At the r²SCAN level, a pair made of a substitutional hafnium impurity at the lanthanum site and a substitutional hafnium impurity at the lanthanum site in hexagonal La2O3 (P-3m1) (charge +2, on the O site with 4 La at 2.37 to 2.45 Å, atom: Hf with 6 O at 2.07 to 2.22 Å, part of the defect) shows a Bader charge of Hf (ground state) of 2.59 e.

At the r²SCAN level, hafnium diffusion by exchange with a vacancy in PtAl2 (Fm-3m) (Al-site substitutional–vacancy pair, vacancy also on the Al site) shows a Bader charge of Hf (in the lowest state) of 1.78 e, a magnetic moment of Hf (in the lowest state) of 0 μB, a relaxation volume (in the lowest state) of 2.0 Å³, a shortest Hf-Pt distance (in the lowest state) of 2.58 Å and a shortest Hf-Al distance (in the lowest state) of 3.00 Å.

According to r²SCAN, a pair made of a substitutional lanthanum impurity at the hafnium site and a substitutional carbon impurity at the oxygen site in ordered Hf0.5Zr0.5O2 (Pc) (polar orthorhombic phase, Hf and Zr in alternate (001) planes, charge -1, on the O site with 2 Hf at 2.12 to 2.24 Å and 2 Zr at 2.15 to 2.26 Å, atom: Hf with 6 O at 2.02 to 2.26 Å and 1 C at 2.13 Å, 2.1 Å from the defect) has a Bader charge of Hf (ground state) of 2.50 e and a change in the Bader charge of Hf (from the perfect crystal) of -0.16 e.

According to r2SCAN on r2SCAN+rVV10 geometries, a surface Hf atom (bonded to 6 O, and to Cl of the adsorbate; 1.4 Å below the adsorbate-free surface's top heavy atom; Hf-O 2.07 to 2.13 Å, Hf-adsorbate Cl 2.93 Å; one of 2 alike) beside the adsorbed product of the step SiCl3* → SiCl2* + Cl* (earlier: Si2Cl6 dissociates at its bond to SiCl3; SiCl3 = trichlorosilyl) on bare monoclinic-phase HfO2 (-111) substrate (at a coverage of 0.76/nm²) (remark: the product may have lower forms) has a Bader charge of Hf (ground state) of 2.61 e and a Bader charge of Hf (with the core hole, counting its charge) of 2.74 e.

According to r²SCAN, a pair made of a substitutional hafnium impurity at the silicon site and a substitutional carbon impurity at the silicon site in beta-Si3N4 (charge 0, atom: Hf with 5 N at 2.00 to 2.37 Å, part of the defect) has a Bader charge of Hf (ground state) of 2.39 e.

According to r²SCAN, Hf migration by the vacancy mechanism in TaB2 (P6/mmm) (on Ta's site, paired with a vacancy of Ta) has a Bader charge of Hf (at the transition state) of 1.59 e, a magnetic moment of Hf (at the transition state) of 0 μB, a relaxation volume (at the transition state) of 4.5 Å³, a shortest Hf-B distance (at the transition state) of 2.16 Å and a shortest Hf-Ta distance (at the transition state) of 2.78 Å.